Calculated properties

| formula | theory | remark | base-10 logarithm of the forward reaction rate constant in s⁻¹ at 200 °C | base-10 logarithm of the forward reaction rate constant in s⁻¹ at 300 °C | base-10 logarithm of the forward reaction rate constant in s⁻¹ at 400 °C | log10 k$_b$ (s⁻¹ per site, unit coverages) at 300 °C |
|---|---|---|---|---|---|---|
| the reaction CH2CH(CH2)O* → CH2CHCH2* + O* on Mo(110) | harmonic transition-state theory on rev-vdW-DF2 | this method missed its lab check on barriers | 12.5 | 12.6 | 12.7 | -4.9 |
| F-transfer step from adsorbed AlF$_2$ to the Ru(0001) surface, AlF$_2$* → AlF* + F* | harmonic transition-state theory on RPBE//rev-vdW-DF2 | - | 1.9 | 3.8 | 5.2 | 10.9 |